Computed values

1. Li$_2$TiS$_3$ (Fddd, no. 70): r2SCAN density 2.67 g/cm³, energy above competing phases -38 meV/atom, cohesive energy 4.33 eV/atom
2. α-PbO2-type germania: PBEsol density 6.27 g/cm³, energy above competing phases 33 meV/atom [lab value: GeO2 (phase not stated): density = 4.25 g/cm³]
3. Be$_7$GeN$_6$ (C222, no. 21): r2SCAN density 3.53 g/cm³, energy above competing phases 95 meV/atom, cohesive energy 5.22 eV/atom
4. Ta$_4$CN (C2/m, no. 12): r2SCAN density 15.29 g/cm³, energy above competing phases 47 meV/atom, cohesive energy 8.20 eV/atom, states at Fermi level 0.38 per eV per atom
5. ZnAlGe5P3 (Imm2): r2SCAN density 4.28 g/cm³, energy above competing phases 57 meV/atom, cohesive energy 3.67 eV/atom
6. Sc$_2$N$_4$S (Fd$\bar{3}$m, no. 227): r2SCAN density 4.03 g/cm³, energy above competing phases 655 meV/atom, cohesive energy 5.01 eV/atom, states at Fermi level 0.25 per eV per atom
7. LiSr$_2$AlSi$_2$ (Ibam, no. 72): PBEsol density 3.17 g/cm³, energy above competing phases -38 meV/atom, states at Fermi level 0.12 per eV per atom
8. HfTi3N5 (Cmcm): r2SCAN density 7.12 g/cm³, energy above competing phases 0 meV/atom, cohesive energy 6.74 eV/atom, states at Fermi level 0.25 per eV per atom